cesium vanadium telluride Cs₂VTe₃ in Cmcm by r2SCAN+rVV10 => n(Cs 5p) per atom summed over filled states 6.0, occupied Cs 5p band centre relative to the VBM -8.95 eV, n(V 3d) per atom summed over filled states 3.8, occupied V 3d band centre relative to the VBM -1.64 eV, n(Te 5s) per atom summed over filled states 1.8, occupied Te 5s band centre relative to the VBM -10.58 eV